r²SCAN predicts that CaCo2Zn [R3m] has a Ca 3d partial density of states at the Fermi level per eV per Ca atom of 0.25, a Co 3d partial density of states at the Fermi level per eV per Co atom of 0.50 and a Zn 3d partial density of states at the Fermi level per eV per Zn atom of 0.015.
r2SCAN+rVV10 gives In3PTe3 [Pmn2_1, orthorhombic] a m_e* of 0.11 m_e.